First-principles data

r²SCAN predicts that InAl3N2As2 (P3m1) (under 20 GPa) has a lowest optical phonon at the zone centre (negative if imaginary) of 29.28 cm⁻¹.